Calculated properties

formula & symmetry & case & functional & remark & result \\
\hline
a-InGaZnO4 (cooling rate 270 K/ps) & - & O atom (neighbours Zn at 1.96 Å (which has 4 O), Zn at 2.02 Å (4 O), Zn at 2.06 Å (4 O), In at 2.22 Å (5 O)), defect-free, quenched sample 6, 1 eV broadening, energy scale calibrated to ZnO's measured peak & LAK with a full core hole on r2SCAN geometries & not checked against measurements; a learned potential made the glass & peak cross-section of the O K-edge absorption (1st of 3 peaks) 1.21 Mb; peak cross-section of the O K-edge absorption (2nd of 3 peaks) 0.63 Mb; peak cross-section of the O K-edge absorption (3rd of 3 peaks) 0.43 Mb \\
gaseous Mo(cod)(CO)4 & - & name: tetracarbonyl(1,5-cyclooctadiene)molybdenum & binary-encounter-Bethe (BEB) theory on G0W0 levels//ωB97X-D3(BJ) & not checked against measurements & peak total electron-impact ionization cross section 39.9 Å²; electron energy at the peak of the ionization cross section 77 eV \\
monoclinic HfO2 & P21/c & W on Hf's site next to a vacancy of O, charge 0, spin 1, on the O site with 4 Hf at a mean 2.20 Å, about C1 symmetry, nucleus: Hf with 6 O at 2.06 to 2.19 Å, 3.32 Å from the atom with the most spin & DD-PBE0 on HSE06 geometries & - & net spin on the atom (in its Voronoi cell) -0.005 electrons \\
cubic Y2O3 & Ia-3 & Hf on Y's site next to interstitial O, charge 0, spin 1/2, on the Y site with 6 O at a mean 2.28 Å, about C1 symmetry, nucleus: O with 1 Hf at 2.11 Å, 1 O at 2.16 Å and 3 Y at 2.29 to 2.52 Å, part of the defect and with the most spin & PBEsol on HSE06 geometries & this charge is never the stable one & isotropic ¹⁷O hyperfine coupling a -35.3 MHz; axial ¹⁷O hyperfine coupling b (A∥ = a + 2b) -78.6 MHz; quadrupole coupling eQVzz/h of ¹⁷O -8.53 MHz; net spin on the atom (in its Voronoi cell) 0.510 electrons \\
the reaction Hf(HF)(NH)F* → Hf(NH)F* + HF* on Hf/N-terminated HfN(100) & - & - & optB88-vdW//rev-vdW-DF2 & the same calculation in rev-vdW-DF2 missed its lab check; freeing the products takes more than this barrier; a reactant or product has no intact minimum & activation barrier from the adsorbed reactant 0.28 eV \\
otherwise H-covered diamond(110) & - & reaction BH2* → BH* + H* (decomposition of an adsorbed fragment; the group's H moves to a surface C atom that is bonded to its site) at two bonded surface atoms (C-BH2 and bare C), 1.07 nm² cell & r2SCAN+rVV10 & other bonds change too; the surface rearranged as it relaxed & zero-point correction to the activation barrier -0.07 eV; zero-point correction to the reaction energy 0.06 eV \\
gas-phase dissociation Hf(OMe)4(thf) → Hf(OMe)3(thf) + OCH3 & - & thf: tetrahydrofuran & B2GP-PLYP-D3(BJ)//ωB97X-D3(BJ) & not checked against measurements & bond dissociation energy at 0 K 5.18 eV \\
amorphous indium gallium oxide with an atomic In:Ga ratio of 1:2 & - & O atom (bonded to 2 In and 1 Ga; to 3 In and 1 Ga without the defect; 2.53 Å from the defect) at interstitial H (charge -1; as H on metal; nearest metals In at 1.7 Å, In at 2.3 Å, Ga at 3.0 Å, In at 3.1 Å and Ga at 3.1 Å) & r2SCAN meta-GGA & such values missed their lab check; a learned potential made the glass; usually not the lowest form at this charge & quadrupole coupling C_Q of ¹⁷O 3.76 MHz; field-gradient asymmetry η 0.68 \\